Formula  System  Method  Shortest bond from adsorbate N to surface In [Å]  Shortest bond from adsorbate Zr to surface O [Å]  Largest change in Zr-N bond length on adsorption [Å]  Largest change in C-N bond length on adsorption [Å]  Largest change in C-H bond length on adsorption [Å]
Zr(NEtMe)4 adsorbed on bare bixbyite In2O3(111)  coverage 0.56 per nm², intact  r2SCAN+rVV10  2.30  2.25  0.213  0.030  -0.014